First-principles data

Calculations on Cl at the Σ11 (332)[1-10] symmetric tilt grain boundary in bcc Mo (interstitial, 1.07 solute atoms per nm²) with DFT (r2SCAN) yield a shortest Cl-Mo distance of 2.29 Å, a Bader charge of the Cl solute of -0.94 e and an expansion normal to the boundary, relative to the clean one of 0.11 Å.